Computed values

LAK run on orthorhombic ordered In0.5Al0.5N (space group Pna21), (100) surface plane, thickness t = 8.6 Å (remark: doubtful: it includes the strain energy of another functional's geometry) finished: surface energy per unit area = 1.80 J/m²
rigid-ion Morse (force field) run on monoclinic ordered Ge0.5Sn0.5O2 (space group P21/c), (001) surface plane, thickness t = 7.7 Å finished: surface energy per unit area = 1.95 J/m²